DFT results

At the DFT-PBEsol level, ordered Sr0.5Ca0.5Ti2O4 [Amm2] shows an electronic density of states near the Fermi level (within about 0.4 eV) of 0.415 states/eV per atom.
At the DFT-r2SCAN level, CoNi2Al8 [P-1] shows an electronic density of states near the Fermi level (within about 0.4 eV) of 0.346 states/eV per atom, a Hill-averaged shear modulus GH of 58.95 GPa, a Hill-averaged Young's modulus of 147.7 GPa, a Poisson's ratio from the Hill-averaged bulk and shear moduli of 0.253, a polycrystalline longitudinal sound velocity of 6.691 km/s and a transverse wave speed cT in a polycrystalline solid of 3.847 km/s.